compound; symmetry; system; theory; ionization potential (IP) [eV]
(100) GeSi5 surface; I-4m2, tetragonal; 3.9 Å film, hydrogen-capped; BLYP; 4.84
(010) In3PAsSb surface; Cm, monoclinic; 8.7 Å film; r²SCAN; 5.11